First-principles data

Compound & System & Functional & Remark & Segregation energy relative to a substitutional site in bulk Rh (negative = favorable segregation) [eV] \\
\hline
Ni at the Σ9 (221)[1-10] symmetric tilt grain boundary in fcc Rh & substituting for Rh 0.6 Å from the boundary plane, one solute atom per 0.87 nm² & r²SCAN & this method missed its lab check & -0.10 \\